Computed values

Within DD-PBE0 on HSE06 geometries, Ga on As's site next to a vacancy of As in zinc-blende GaAs (space group F-43m) (charge 0, spin 1/2, about C1 symmetry, nucleus: As with 4 Ga at 2.40 to 2.51 Å, 3.8 Å from the atom with the most spin) is found to have a quadrupole coupling eQVzz/h of ⁷⁵As of -33.0 MHz and a net spin on the atom (in its Voronoi cell) of 0.055 electrons.